Computed values

1T-PtSe2 (monolayer, free-standing), defect: F adatom / r2SCAN+rVV10 (remark: not checked against measurements) / binding energy of the free neutral atom to the sheet (positive if bound) 2.09 eV